Calculated properties

Task: estimate the r2SCAN+D3(BJ)-ATM+SOC result for a neutral Ta-on-Ru antisite (next to 4 Ta and 4 Ti) in Ti3Ta2NbRu6 [P-3m1] (36-atom cell, from the pure elements).
Answer: formation energy 0.37 eV

Q: What does BEEF-vdW give for neutral Cu_i in BaCuSnSb [P21/m] (32-atom cell, from the pure elements) (remark: doubtful: it includes the strain energy of another functional's geometry)?
A: The formation energy is 1.03 eV.

Q: What does DFT (PBEsol) give for neutral V_Co (next to 7 Fe and 1 Ge) in Fe5Co6Ge [Immm] (24-atom cell, from the pure elements)?
A: The formation energy is 1.32 eV.

Q: What does DFT-LDA give for neutral Co_Ga (site 2 of 3) in Y4CoGa3 [Pmm2] (32-atom cell, from the pure elements) (remark: doubtful: it includes the strain energy of another functional's geometry)?
A: The formation energy is 1.64 eV.

Task: estimate the AM05 result for a neutral Nb-on-Ta antisite (site 2 of 2) in V2NbTa2C5 [R3m] (40-atom cell, from the pure elements) (remark: doubtful: it includes the strain energy of another functional's geometry).
Answer: formation energy 0.24 eV

Task: estimate the DFT (r2SCAN) result for neutral Co_Ni (13-fold site) in Ti3Co4Ni2Al3 [P4mm] (48-atom cell, from the pure elements) (remark: doubtful).
Answer: formation energy -0.15 eV

Task: estimate the r2SCAN+rVV10 result for a neutral Zn interstitial in Cd2Sn3ZnO6 [Cm] (24-atom cell, from the pure elements).
Answer: formation energy 1.22 eV

Q: What does optB86b-vdW give for neutral V_Pd (site 2 of 5) in HfPd14Ag [P4/mmm] (32-atom cell, from the pure elements) (remark: doubtful: it includes the strain energy of another functional's geometry)?
A: The formation energy is 1.27 eV.

Q: What does TM give for neutral W_Te (site 3 of 4) in Nb2WSe2Te4 [P3m1] (36-atom cell, from the pure elements) (remark: doubtful: it includes the strain energy of another functional's geometry)?
A: The formation energy is 3.80 eV.

Q: What does DFT (PBEsol) give for a neutral S vacancy (4-fold site) in In5S8 [I-4m2] (26-atom cell, S-rich)?
A: The formation energy is -0.90 eV.

Q: What does DFT (PBEsol) give for neutral V_Mo in Nb2MoCN2 [P3m1] (24-atom cell, from the pure elements)?
A: The formation energy is 5.44 eV.

Q: What does MACE-MPA-0 (machine-learned potential) give for neutral Ag_i in cubic cesium silver iron chloride (40-atom cell, from the pure elements) (remark: not the ground state)?
A: The formation energy is 0.96 eV.